Calculated properties

r²SCAN run on (011) Sn4GeSbI surface in F222, orthorhombic finished: ionization potential = 5.43 eV
r²SCAN run on (11-3) tristrontium tungstate surface in P2_1/c, monoclinic finished: ionization potential = 5.24 eV
r²SCAN+rVV10 run on (100) ZrTe2Br5 surface in C2/m, monoclinic finished: ionization potential = 6.86 eV
r²SCAN+rVV10 run on (131) KTlGa2Te3 surface in P2/m, monoclinic finished: ionization potential = 4.47 eV
r²SCAN run on SiBCP in R3m, (11-20) surface finished: ionization potential = 5.37 eV
r²SCAN run on (100) AuSi2As2P surface in Cmc2_1, orthorhombic finished: ionization potential = 5.31 eV
r²SCAN run on (010) AlGe2AsO8 surface in Immm, orthorhombic finished: ionization potential = 8.22 eV
r²SCAN run on (10-11) phosphorus oxynitride surface in R32, rhombohedral finished: ionization potential = 8.01 eV
r²SCAN+rVV10 run on (0001) Mg4Se3S surface in P6_3/mmc, hexagonal finished: ionization potential = 6.07 eV
r²SCAN run on (101) Ba3MoN4 surface in P-42_1c, tetragonal finished: ionization potential = 1.63 eV
r²SCAN run on NbVO5 in P4/nmm, (001) surface finished: ionization potential = 8.01 eV
r²SCAN+rVV10 run on (100) niobium dioxide surface in P2_1/c, monoclinic finished: ionization potential = 4.87 eV
r²SCAN run on (110) MgZnTe2 surface in Pna2_1, orthorhombic finished: ionization potential = 5.92 eV
r²SCAN run on MgZnCl4 in P21/c, (011) surface finished: ionization potential = 8.10 eV
r²SCAN+rVV10 run on (0001) LiAlP2S6 surface in P-31c, trigonal finished: ionization potential = 6.76 eV
r²SCAN+rVV10 run on (110) Sr4Ga8Ge15 surface in I-42m, tetragonal finished: ionization potential = 4.30 eV